Simulation summary

| Formula | Symmetry | System | Functional | Remark | Result |
|---|---|---|---|---|---|
| RhCo3 | Cmmm | +1.5% shear strain between [001] and [010] | MACE-MPA-0 (machine-learned potential) | - | strain energy 1.173 meV/atom; τ_shear 2.085 GPa |
| hcp Cd | - | -3% biaxial strain in the (0001) plane | PET-OMAD-S (machine-learned potential) | - | strain energy 13.79 meV/atom; direction-averaged in-plane stress σ_ip (positive for tension) -4.044 GPa |
| CoCrSi₂ | P2₁, No. 4 | +4.5% shear strain between [001] and [010] | MACE-MPA-0 (machine-learned potential) | - | strain energy 7.517 meV/atom; τ_shear 4.602 GPa |
| Ga₂NP | Cm, No. 8 | +1.5% uniaxial strain along [001], other dimensions held | PET-OMAD-S (machine-learned potential) | - | strain energy 2.120 meV/atom; uniaxial stress σ (positive in tension) 2.863 GPa |
| w-BN | P63mc | +0.75% biaxial strain in the (0001) plane | PET-OMAD-S (machine-learned potential) | - | strain energy 2.112 meV/atom; direction-averaged in-plane stress σ_ip (positive for tension) 7.553 GPa |
| Cd6S3Se2Te | Cm | -1.5% uniaxial strain along [001] | Stillinger-Weber (force field) | - | strain energy 1.503 meV/atom; uniaxial stress σ (positive in tension) -1.182 GPa |
| WCrO₆ | P2₁, No. 4 | +3.6% shear strain between [001] and [100] | PET-OMAD-S (machine-learned potential) | - | strain energy 2.738 meV/atom; τ_shear 1.867 GPa |
| TlInAsBr | Fmmm | -2% biaxial strain in the (100) plane | PET-OMat-S (machine-learned potential) | - | strain energy 2.784 meV/atom; direction-averaged in-plane stress σ_ip (positive for tension) -0.753 GPa |
| BaSrZr₂O₆ | Amm2, No. 38 | +3% biaxial strain in the (010) plane | PBE | doubtful | strain energy 20.36 meV/atom |
| HfVO₄ | Pmc2₁, No. 26 | +0.5% uniaxial strain along [001] | MACE-MPA-0 (machine-learned potential) | - | strain energy 0.081 meV/atom; uniaxial stress σ (positive in tension) 0.277 GPa |
| HfNbO₄ | P-4m2, No. 115 | +2% biaxial strain in the (001) plane, other dimensions held | PBE | - | strain energy 15.37 meV/atom; direction-averaged in-plane stress σ_ip (positive for tension) 11.20 GPa |
| TaNbAs₂ | Imm2, No. 44 | +1.6% biaxial strain in the (100) plane | MACE-MPA-0+D3(BJ) (machine-learned potential) | - | strain energy 8.653 meV/atom; direction-averaged in-plane stress σ_ip (positive for tension) 4.973 GPa |
| MgZn₂Te₃ | Cm, No. 8 | +3% uniaxial strain along [100], other dimensions held | r²SCAN | - | strain energy 6.273 meV/atom; uniaxial stress σ (positive in tension) 2.159 GPa |
| I-AuBr | - | +2% biaxial strain in the (110) plane | PBE+D3(BJ) | - | strain energy 1.052 meV/atom; direction-averaged in-plane stress σ_ip (positive for tension) 0.300 GPa |
| MgSnO₂ | Imma, No. 74 | -3.6% uniaxial strain along [010] | PBE+D3(BJ) | - | strain energy 14.69 meV/atom; uniaxial stress σ (positive in tension) -7.893 GPa |
| CoNiAl3 | R3m | -3% biaxial strain in the (0001) plane | EAM (force field) | - | strain energy 28.09 meV/atom; direction-averaged in-plane stress σ_ip (positive for tension) -11.91 GPa |